Crystal & Space group & System & Functional & Remark & Result \\
\hline
diamond cubic Si & Fd-3m & N on Si's site next to Se on Si's site, charge 0, spin 1/2, about C3v symmetry & r2SCAN on HSE06 geometries & the cell is far too small for this state; sensitive to the k-mesh & combined contribution of all nitrogen atoms to the net spin magnetisation 0.02 electrons; combined contribution of all selenium atoms to the net spin magnetisation 0.02 electrons; combined contribution of all silicon atoms to the net spin magnetisation 0.96 electrons \\
β-trisilicon tetranitride & - & rhenium on the silicon site, charge state 0, total spin 1/2, point group approx. Cs & DD-PBE0 on HSE06 geometries & - & combined contribution of all nitrogen atoms to the net spin magnetisation 0.25 electrons; combined contribution of all rhenium atoms to the net spin magnetisation 0.71 electrons; combined contribution of all silicon atoms to the net spin magnetisation 0.04 electrons \\